MgPdTeO6 (P-31c) by r2SCAN -> theoretical direct gap Eg^dir 2.10 eV
KSCN (Pbcm), (100) surface by r2SCAN -> surface formation energy 0.18 J/m^2